1. URhIn (P-62m), (10-10) surface plane, 12.3 Å film: PBEsol net moment 0.7 μB per atom